DFT results

r²SCAN+rVV10 gives ZrO2 with the monoclinic P21/c crystal structure (clamped to the polar phase's (101) plane at +2% biaxial strain, in its own lowest orientation) an average Born effective charge of Zr of 5.33 e and an average Born effective charge of O of -2.67 e.